Calculated properties

At the HSE06 on r2SCAN+rVV10 geometries level, the polar Pca2₁ phase of ZrO2 with 3.12 cat.% Ba and compensating vacancies on 1.56% of O sites (on a (111) polar-phase template at -3% epitaxial strain, in its own energetically favored orientation, one Zr31BaO63 quasirandom configuration) (remark: not checked against measurements) shows a highest filled level relative to the polar Pca21 film's (aligned at the anions) of 0.00 eV and a lowest empty level relative to the polar Pca21 film's (aligned at the anions) of 0.00 eV.

According to HSE06 on r2SCAN+rVV10 geometries, antipolar orthorhombic (Pbca) ZrO2 doped with 6.25 cat.% Ge (on a (001) polar-phase template at -3% epitaxial strain, in its own energetically favored orientation, one Zr30Ge2O64 quasirandom configuration) (remark: not checked against measurements) has a highest filled level relative to the polar Pca21 film's (aligned at the anions) of 0.09 eV and a lowest empty level relative to the polar Pca21 film's (aligned at the anions) of -0.33 eV.

According to HSE06 on r2SCAN+rVV10 geometries, orthorhombic antipolar Hf0.5Zr0.5O2 (space group No. 61, Pbca) containing lanthanum on 6.25% of its cation sites and charge-balancing oxygen vacancies on 1.56% of its O sites (on a (111) polar-phase template at +1% epitaxial strain, in its own energetically favored orientation, one Hf15Zr15La2O63 quasirandom configuration) (remark: not checked against measurements) has a highest filled level relative to the polar Pca21 film's (aligned at the anions) of -0.06 eV and a lowest empty level relative to the polar Pca21 film's (aligned at the anions) of 0.16 eV.